DFT results

Mg-doped tetragonal (P42/nmc) HfO2 with Mg on 6.25% of cation sites and compensating vacancies on 3.12% of O sites (ε_xx = ε_yy = -2% referred to the polar phase's (001) plane, this phase's own lowest-energy orientation, one SQS realization, Hf30Mg2O62) was studied in HSE06 on r²SCAN+rVV10 geometries (remark: not checked against measurements; the tetragonal cell is distorted, and is tetragonal only on average), where its highest occupied energy level vs. that of the ferroelectric Pca2_1 film, aligned on the anions equals -0.11 eV and its E_CBM − E_CBM(polar Pca21 film), aligned at the anions equals 0.34 eV.
wurtzite Zn0.67Mg0.33O(0001) sandwiched between short-circuited W-terminated WN(0001) electrodes (8 cation layers, ordered alloy with the minority cation in zigzag chains, NiAs-structure WN electrodes strained to the film's in-plane lattice, single domain) was studied in LDA on r²SCAN+rVV10 geometries (remark: not checked against measurements; an interface reacted; carriers spilled into the film in r2SCAN+rVV10, so barriers and fields reflect a pinned band edge, not the interface), where its out-of-plane electric field in the film (negative when opposite to the polarization) equals -0.8 MV/cm.
A complex of zirconium at the lanthanum position and the oxygen self-interstitial in hexagonal La2O3 [P-3m1, no. 164] (charge 0, spin 1/2, about Cs symmetry, nucleus: Zr with 5 O at 2.01 to 2.13 Å, part of the defect, 3.33 Å from the atom with the most spin) was studied in DD-PBE0 on HSE06 geometries (remark: this charge is never the stable one), where its ⁹¹Zr nuclear quadrupole coupling constant (NQCC) equals 56.3 MHz and its local spin population from Voronoi analysis equals 0.000 electrons.
Within r²SCAN+rVV10, one triplet O2 molecule in BPSG with an atomic ratio B:P:Si = 3:2:14 (modeled as Si28B6P4O75) (at one cell's bottleneck, in a ring of 5 Si, 3 B, 2 P and 10 O atoms, centred 2.05 Å from the nearest atom of the undisturbed glass, closest contact O to B 2.48 Å, at the transition state) (remark: the glass is a bond-switching model; the search can miss sites where the gas takes an electron or reacts) is found to have a Bader charge q_mol of the molecule of -0.05 e, a fraction of the free-molecule spin retained on the molecule of 0.98, an internuclear distance of the molecule's bond of 1.226 Å, a largest single-atom displacement of the glass network of 0.77 Å and a host strain energy of 0.50 eV.
NiCp2 adsorbed on Ni/Si-terminated NiSi(111) precovered with 7.8 Ni per nm² (periodic surface cell of 1.54 square nanometres) was studied in RPBE//rev-vdW-DF2 (remark: the same calculation in rev-vdW-DF2 missed its lab check on clean surfaces; an adsorbate's ring lies on the surface, and has nearly left its metal; it binds differently on the clean surface), where its shift in adsorption energy vs. the clean surface (positive if weaker) equals -0.38 eV.
Within r²SCAN, an O atom (bonded to 3 Ga; 3.57 Å from the defect) at an O vacancy holding one H (charge +1; as H on metal; the missing O was bonded to 2 In and 2 Ga; nearest metals Ga at 1.9 Å, Ga at 2.4 Å, In at 2.4 Å, In at 2.8 Å and In at 3.4 Å) in amorphous In-Ga-Zn oxide (In:Ga:Zn = 2:3:1) (remark: such values missed their lab check; a learned potential made the glass) is found to have a nuclear quadrupole coupling constant C_Q of ¹⁷O of 4.53 MHz and a quadrupolar asymmetry parameter η_Q of 0.57.
Within GGA-PBEsol, Ta substituting for Al at the Σ11 (113)[1-10] symmetric tilt grain boundary in L12 Al3Sc (0.9 solute atoms per nm²) (remark: not checked against measurements) is found to have a segregation energy from the same sort of site in bulk Al3Sc (negative if bound) at the most stable site of -0.30 eV.
Iridium at the gallium position in CuAu-ordered Ga0.5Al0.5As [P-4m2, no. 115] (ordered structure, atoms exchanged with the bulk elements) was studied in rev-vdW-DF2 with HSE06 band edges (remark: not checked against measurements), where its formation energy (E_F = E_g/2) equals 2.58 eV and its ground-state defect charge for E_F − E_V = E_g/2 equals 0.00 e.
*Mo(NH)Br4 → *Mo(HBr)NBr3 on β-Mo2N(001) (Mo/N termination) was studied in r²SCAN+rVV10//rev-vdW-DF2 (remark: the same calculation in rev-vdW-DF2 missed its lab check; no saddle was found on the path), where its peak energy of the proposed reaction pathway with respect to the adsorbed reactant equals 1.76 eV.
Within HSE06, a complex of gallium at the aluminum position and an oxygen vacancy in θ-Al2O3 (charge +1, spin 1/2, on the Al site with 4 O at a mean 1.77 Å and the O site with 3 Al at a mean 1.83 Å, about Cs symmetry, nucleus: O with 1 Ga at 1.87 Å and 3 Al at 1.92 to 1.97 Å, 1.87 Å from the atom with the most spin) (remark: this charge is never the stable one) is found to have a Fermi contact hyperfine coupling a_iso of ¹⁷O of -20.7 MHz, a ¹⁷O dipolar hyperfine coupling T (A∥ = a_iso + 2T) of -6.13 MHz, a quadrupolar coupling constant χ of oxygen-17 of -2.84 MHz, an electric field gradient asymmetry parameter of 0.09, a local spin population from Voronoi analysis of 0.034 electrons and a s-projected spin magnetization within the atom's PAW sphere of 0.003 electrons.
An O atom (bonded to 3 In and 1 Zn; 3.10 Å from the defect) at an O vacancy (charge 0; the missing O was bonded to 3 In; nearest metals In at 1.6 Å, In at 1.7 Å, In at 2.0 Å and In at 3.8 Å) in amorphous oxide of In and Zn in the atomic ratio 5:1 was studied in r²SCAN (remark: such values missed their lab check; a learned potential made the glass), where its nuclear quadrupole coupling constant C_Q of ¹⁷O equals -2.15 MHz and its quadrupolar asymmetry parameter η_Q equals 0.67.
The reaction Co* + 2 F* + HCl(g) → Co vacancy + CoFCl(g) + HF(g) at a top Co atom (originally bonded to 5 F) on CoF2 (110) (in-plane supercell area: 1.25 nm2) was studied in RPBE//r²SCAN+rVV10 (remark: r2SCAN+rVV10 missed its lab check on which materials etch; its electronic state is in doubt), where its net reaction energy per atom removed equals 1.49 eV.
Within r²SCAN+rVV10, BaZrO3 perovskite (2 Er_Zr + 1 O vacancy per 8 f.u.) (lowest-energy configuration found, zero stress, Pmm2, pseudocubic axes a ≤ b ≤ c) (remark: not checked against measurements; the cell is polar, so this may be a frozen ferroelectric's response; includes local shifts around the defects) is found to have an ionic contribution to the polarization based on formal charges of 1.8 μC cm⁻².
The band of the antisymmetric Hf-N stretch of NH2 bonded to Hf (2 modes per cell) at the reacting site after the step N-HfCl(NH2)2* + NH3 → N-Hf(NH2)3* + HCl (earlier: HfCl4 binds at N-H and loses Cl as HCl, then NH3 replaces the grafted group's Cl with NH2, releasing HCl (twice)) on β-Si3N4(0001) with 6.0 NH2/nm² and 6.0 NH/nm² (slab model with a cell area of 1.5 nm²) was studied in r²SCAN+rVV10 (remark: such values missed their lab check in r2SCAN+rVV10; the product may have lower forms; less sure, as it couples to atoms that were held), where its harmonic wave number of the lowest-energy mode in the band equals 496 1/cm, its upper end of the band's harmonic frequency range equals 522 1/cm, its harmonic IR band position for out-of-plane polarization equals 496 1/cm and its harmonic frequency ω as probed by a surface-parallel IR field equals 518 1/cm.
A Zn atom (bonded to 5 O; 3.69 Å from the defect) at an O vacancy (charge 0; the missing O was bonded to 2 In and 2 Zn; nearest metals In at 1.5 Å, Zn at 2.0 Å, In at 2.5 Å, Zn at 2.5 Å and Zn at 3.3 Å) in amorphous oxide of In and Zn in the atomic ratio 1:5 was studied in LAK on r²SCAN geometries (remark: such values missed their lab check; a learned potential made the glass; includes a lasting rearrangement of the glass), where its electric quadrupole interaction constant C_Q(⁶⁷Zn) equals -22.7 MHz.
A complex of magnesium at the boron position and a boron vacancy in c-BN (charge -1, spin 1/2, about C1 symmetry, nucleus: N with 3 B at 1.48 to 1.51 Å, 2.8 Å from the atom with the most spin) was studied in DD-PBE0 on HSE06 geometries (remark: the ground state is unsure), where its a_iso(¹⁴N) equals 23.1 MHz, its nitrogen-14 anisotropic hyperfine parameter (A∥ − a)/2 equals 10.5 MHz, its e²Qq/h (¹⁴N) equals -1.59 MHz and its local spin population from Voronoi analysis equals 0.190 electrons.
A Si atom (in C3H9O4Si; bonded to 2 O and C, and to O of the surface) of the adsorbed product of the step O-SiMe2(OMe)* + O3 → O-SiMe(OMe)(OOOMe)* (earlier: SiMe2(OMe)2 binds at O-H and loses OMe as MeOH) on α-cristobalite SiO2(101) with 4.9 single silanols per nm² (coverage 0.61 per nm²) was studied in r²SCAN on r²SCAN+rVV10 geometries (remark: the product may have lower forms), where its atoms-in-molecules (AIM) charge on Si in the ground state equals 3.09 e, its final-state partial charge on Si from Bader analysis, including the charge of the core hole equals 2.98 e and its Bader electrons gained by the adsorbate upon core-hole creation (overestimates the charge transfer) equals 0.21.
Within rev-vdW-DF2, substitutional Ga on the Ta site 0.6 Å below the N-terminated ε-TaN(10-11) surface (gallium relaxes away from the ideal site) (remark: this method missed its lab check on pure metals) is found to have a formation energy of substitutional Ga at the Ta site relative to GaH3(g) − 3/2 H2(g) and Ta(s) of -0.24 eV and an energy of the impurity at this site relative to the same kind of site 3.7 Å deep (negative means more stable here) of -3.12 eV.
Antisite cadmium on the tellurium sublattice in CdTe (in the q = 0 charge state) was studied in r²SCAN (remark: such values missed their lab check, which had only other elements), where its initial-state Cd 3d BE shift vs. pristine bulk (one atom, 1.0 Å from defect center) equals 0.10 eV, its initial-state Cd 3d BE shift vs. pristine bulk (one atom, 1.9 Å from defect center) equals 0.29 eV, its initial-state Cd 3d BE shift vs. pristine bulk (one atom, 3.0 Å from defect center) equals 0.07 eV, its initial-state Te 3d BE shift vs. pristine bulk (one atom, 3.2 Å from defect center) equals -0.15 eV, its Te 3d binding-energy shift from the defect-free crystal in the initial-state approximation (average of 2 atoms 3.4 Å from the defect center) equals -0.06 eV and its Cd 3d binding-energy shift from the defect-free crystal in the initial-state approximation (average of 2 atoms 4.1 Å from the defect center) equals 0.17 eV.
Rhenium at the gallium position in ordered Ga0.75Al0.25P [P-43m, no. 215] (alloy with an ordered atomic arrangement) was studied in DD-RSH-CAM (remark: spin-orbit coupling matters here, and is left out; less sure for a partly filled d or f shell), where its trap level E_t − E_v (1+/0) equals 0.65 eV, its trap depth E_c − E_t (1+/0) equals 1.72 eV, its trap level E_t − E_v (0/1−) equals 1.96 eV and its trap depth E_c − E_t (0/1−) equals 0.41 eV.
Within r²SCAN, an O atom (bonded to 2 In and 2 Zn; 3.56 Å from the defect) at an O vacancy holding two H (charge 0; as two H on metals; the missing O was bonded to 1 In and 3 Zn; nearest metals Zn at 1.9 Å, Zn at 2.0 Å, In at 2.1 Å, Zn at 2.7 Å and Zn at 2.9 Å) in amorphous oxide of In and Zn in the atomic ratio 1:2 (remark: not checked against measurements; a learned potential made the glass; with the core hole its sign may differ) is found to have an initial-state O 1s core-level shift (CLS) from the mean O binding energy in the defect-free film of 0.07 eV and an O 1s binding energy shift in the initial-state approximation, relative to the same atom without the defect of -0.06 eV.
A Zn atom (bonded to 4 O; 2.84 Å from the defect) at interstitial H (charge -1; as H on metal; nearest metals Zn at 1.7 Å, In at 1.8 Å, Zn at 2.7 Å, Zn at 2.8 Å and Zn at 3.0 Å) in amorphous 2:1:3 indium-gallium-zinc oxide was studied in HSE06 on r²SCAN geometries (remark: such values missed their lab check; a learned potential made the glass; usually not the lowest form at this charge; includes a lasting rearrangement of the glass), where its electric quadrupole interaction constant C_Q(⁶⁷Zn) equals 24.7 MHz.
Ti interstitial in a-Al3O3N (in charge state 0, mean value across supercells) was studied in r²SCAN+rVV10 on r²SCAN geometries (remark: not checked against measurements; a learned potential made the glass; charge or spin leaves the guest in some cells), where its migration barrier over 10 Å from the lowest-energy site equals 3.13 eV.
Within B2GP-PLYP-D3(BJ)//ωB97X-D3(BJ), the gas-phase dissociative electron attachment e⁻ + La(NMe2)3 → La(NMe2)2 + NMe2⁻ (remark: not checked against measurements) is found to have a thermodynamic threshold (T = 0 K) of 2.96 eV.
O diffusion within the Σ5 symmetric tilt grain boundary with (310) boundary plane and [001] tilt axis in fcc Au was studied in GGA-PBEsol (remark: the same calculation in r2SCAN missed its lab check), where its Q = E_f + E_m along [001] (E_f = 0 if no defect must form) equals 0.23 eV, its Q = E_f + E_m along [1-30] (E_f = 0 if no defect must form) equals 0.69 eV, its change in diffusion activation energy from bulk to boundary (direction of lowest activation energy) equals -0.39 eV and its segregation-corrected activation energy difference, Q_gb + E_seg − Q_bulk (easiest direction) equals -1.15 eV.
Within r²SCAN, Al3Ta [I4/mmm, no. 139] (D0₂₂ structure, uniform hydrostatic tensile loading) is found to have a shortest interatomic distance d(Ta–Al) at the highest stress for pairs that were neighbours before straining of 3.12 Å, a longest Ta-Al distance at maximum stress among pairs that are neighbours in the undeformed lattice of 3.33 Å, a smallest aluminum–aluminum separation at maximum stress between atoms that were neighbours at zero strain of 3.12 Å and a d_max(Al–Al) at peak stress over the neighbour pairs of the undeformed lattice of 3.33 Å.
Within DD-PBE0 on HSE06 geometries, F on C's site next to vanadium (V, which isn't a vacancy) on Si's site in 4H-SiC [P63mc] (4H polytype, charge 0, spin 1, on the hexagonal site of Si and the quasi-cubic site of C, about Cs symmetry, nucleus: C with 3 Si at 1.85 to 1.87 Å and 1 V at 2.01 Å, 2.01 Å from the atom with the most spin, mean of 2 alike) is found to have an A_iso(¹³C) of -13.3 MHz, a ¹³C anisotropic hyperfine parameter b (A∥ = a + 2b) of 0.45 MHz and a local spin population from Voronoi analysis of -0.011 electrons.
Nickel at the titanium position in anatase O2Ti (net spin moment: 1 μB for charge -1, 2 μB for charge -2) was studied in DD-r²SCAN, where its mass-weighted atomic displacement between the relaxed -1 and -2 charge states equals 1.93 amu^½ Å and its maximum ionic displacement between the -1 and -2 charge states equals 0.24 Å.
An O atom (neighbours Ga at 1.83 Å (which has 4 O), Ga at 1.83 Å (4 O), Zn at 1.99 Å (4 O)) in amorphous oxide of Ga and Zn in the atomic ratio 1:1 (non-defective cell, melt-quench realization 4, spectrum broadened by 1 eV, photon energies calibrated using the experimental ZnO peak) was studied in r²SCAN with a full core hole (remark: not checked against measurements; a learned potential made the glass), where its oxygen K-edge photoabsorption cross section at peak 1 of 3 equals 1.05 Mb, its maximum cross-section σ_max of O K-edge absorption peak 2 of 3 equals 0.86 Mb and its photoabsorption cross-section σ at the 3rd of 3 O K-edge peaks equals 0.44 Mb.
Within optB88-vdW//rev-vdW-DF2, CH3* on Si-terminated C54-TiSi2(111) precovered with 8.8 Si*/nm² (periodic surface cell of 1.36 square nanometres) (remark: the same calculation in rev-vdW-DF2 missed its lab check on clean surfaces) is found to have an adsorbate binding energy (negative = attractive) of -2.50 eV and a shift in adsorption energy vs. the clean surface (positive if weaker) of -0.39 eV.
Within ωB97M(2) with measured sublimation enthalpies, the reaction Mo((CH3)3CN)2(N(CH3)2)2(g) + 2 AlH3(N(CH3)3)(g) → Mo(s) + 2 AlH3(g) + 6 CH3NCH2(g) + 3 C2H6(g) (remark: the same calculation in ωB97M-V missed its lab check) is found to have a Δ_rH(298 K) of 7.03 eV.
Within r²SCAN, the Σ5 (310)[001] symmetric tilt coincidence-site-lattice boundary in CsCl-type RhAl with Ni occupying the Rh site (solute swapped for a Rh atom 2.1 Å from the plane of the boundary, one per 0.84 nm² of boundary area) (remark: not checked against measurements) is found to have a bulk-to-segregation-site energy difference for the solute, substitutional in bulk RhAl as reference (negative = exothermic segregation) of -0.18 eV.